Calculated properties

At the r2SCAN meta-GGA level, CsCl-type PdAl shows a magnetic moment per atom of 0.00 μ_B/atom.
According to r2SCAN meta-GGA, Sm2Pd3Si5 [Ibam, #72] (remark: 4f moments left out) has a magnetic moment per atom of 0.00 μ_B/atom.
At the r2SCAN meta-GGA level, calcium metagermanate garnet shows a magnetic moment per atom of 0.00 μ_B/atom.
At the HSE06+D3 level, CdAlBiTe [R3m, #160] shows a magnetic moment per atom of 0.00 μ_B/atom.
According to r2SCAN+U, Sc3MoO6 [R-3, #148] has a magnetic moment per atom of 0.00 μ_B/atom.
According to r2SCAN+rVV10, Sc3Bi2Te [C2/m, #12] has a magnetic moment per atom of 0.00 μ_B/atom.
According to r2SCAN meta-GGA, Zn2Al4Si5O18 [Cccm, #66] has a magnetic moment per atom of 0.00 μ_B/atom.
At the r2SCAN meta-GGA level, Au3Hg7 [C2/m, #12] shows a magnetic moment per atom of 0.00 μ_B/atom.
According to r2SCAN+rVV10, beta-yttrium fluorosulfide has a magnetic moment per atom of 0.00 μ_B/atom.
According to r2SCAN meta-GGA, holmium orthoferrite [Pnma, #62] (remark: 4f moments left out) has a magnetic moment per atom of 0.00 μ_B/atom. Experimentally, it has a saturation moment per atom of 0.0082 μB (orthoferrite, in a saturating field, weak ferromagnetic moment of canted antiferromagnet).
According to r2SCAN meta-GGA, Cu3BS4 [I-42m] has a magnetic moment per atom of 0.00 μ_B/atom.
At the r2SCAN meta-GGA level, NaCa2OsO6 [P2_1/c, #14] (remark: the magnetic order is undecided) shows a magnetic moment per atom of 0.10 μ_B/atom.